Simulation summary

Th2BI2 (R-3m) was studied in r2SCAN+rVV10, where its net magnetic moment equals 0.00 μB per atom.

Within r2SCAN+rVV10, perovskite thulium cobaltite (remark: 4f moments left out) is found to have a net magnetic moment of 0.00 μB per atom.

Within r2SCAN meta-GGA, SnIrO4 (Cmmm) is found to have a net magnetic moment of 0.00 μB per atom.

Within r2SCAN meta-GGA, YAuIn (P-62m) is found to have a net magnetic moment of 0.00 μB per atom.

LiPt7 (Fm-3m) was studied in r2SCAN meta-GGA, where its net magnetic moment equals 0.00 μB per atom.

Within r2SCANh, Ag4HgGe2S7 (Cc) is found to have a net magnetic moment of 0.00 μB per atom.

Within r2SCAN+rVV10, Sc4Sb3 (I-43d) is found to have a net magnetic moment of 0.41 μB per atom.

MnVS3 (R-3) was studied in r2SCAN meta-GGA, where its net magnetic moment equals 1.20 μB per atom.

CsPrTa2O7 (P4/mmm) was studied in r2SCAN meta-GGA (remark: 4f moments left out), where its net magnetic moment equals 0.00 μB per atom.

Nb3Te2 (I4/mmm) was studied in optB86b-vdW, where its net magnetic moment equals 0.00 μB per atom.

Within optB86b-vdW, RbSr(CO3)F (P-6m2) is found to have a net magnetic moment of 0.00 μB per atom.

Within HSE06 hybrid DFT, Sr3Ta6Si4O26 (P-62m) is found to have a net magnetic moment of 0.00 μB per atom.

Ni6ZnSb (P-6m2) was studied in r2SCAN meta-GGA (remark: the magnetic order is undecided), where its net magnetic moment equals 0.00 μB per atom.

Within r2SCAN+rVV10, monoclinic magnesium tungstate is found to have a net magnetic moment of 0.00 μB per atom.

NbTe5 (Cmcm) was studied in rev-vdW-DF2, where its net magnetic moment equals 0.00 μB per atom.

Within r2SCANh, magnesium antimonate (MgSb2O6) (P4_2/mnm) is found to have a net magnetic moment of 0.00 μB per atom.